Calculated properties

With PBEsol+SOC, we obtain for SnP2 [Pa-3, cubic] a DOS within ~0.4 eV of EF of 0.244 states/eV per atom.
With optB88-vdW, we obtain for Cr4CP3 [C2, monoclinic] (under an applied pressure of 8 GPa) a DOS within ~0.4 eV of EF of 0.633 states/eV per atom.
With GGA-PBEsol, we obtain for Mg6Pd8SbAs [P2/m, monoclinic] a DOS within ~0.4 eV of EF of 0.343 states/eV per atom.
With PBEsol+D3(BJ), we obtain for AgC2Se2O6F6 [P-1, triclinic] a DOS within ~0.4 eV of EF of 0.161 states/eV per atom.
With GGA-PBEsol, we obtain for chromium diarsenide [Pnnm, orthorhombic] (up-down-up-down spin configuration) a DOS within ~0.4 eV of EF of 0.558 states/eV per atom, a maximum spin magnetic moment on a single atom of 1.767 μB and a ΔE relative to the FM-initialised state of 78.23 meV per Cr atom.
Calculations on Ti5Pb3 [P63/mcm, hexagonal] with HSE yield a DOS within ~0.4 eV of EF of 0.519 states/eV per atom.
Calculations on MnGa2Al6 [P-6, hexagonal] with SOGGA yield a DOS within ~0.4 eV of EF of 0.414 states/eV per atom and an energy per atom referenced to the P-62m-ordered phase with 0% unlike pairs of 66.80 meV/atom.
With GGA-PBEsol, we obtain for HfVO4 [I41md, tetragonal] (+1.5% uniaxial deformation along [100]) a DOS within ~0.4 eV of EF of 0.363 states/eV per atom, a spin polarisation of the electronic states near the Fermi level of 94.00 %, a maximum spin magnetic moment on a single atom of 0.996 μB, a strain-induced change in total energy of 2.856 meV/atom and a uniaxial stress (tension positive) of 5.802 GPa.